DFT results

* NbRuCoAl (Pmmm, orthorhombic): LDA (remark: without LO-TO splitting) ω_max(Γ) 380 cm⁻¹
* Sn3SeTe5 (P3m1, trigonal): mBEEF density of states within about 0.2 eV of the Fermi energy 0.542 states/eV per atom
* GaCu2Ag (P4/mmm, tetragonal): HSE12s mean atomic volume 14.3 Å3/atom
* AgCu3Al3 (R3m, rhombohedral): vdW-DF2 density of states within about 0.2 eV of the Fermi energy 0.337 states/eV per atom